compound; space group; theory; net magnetization [μ_B/atom]
Ir₃S₅Tl; C2/m, No. 12; r2SCAN+rVV10; 0.00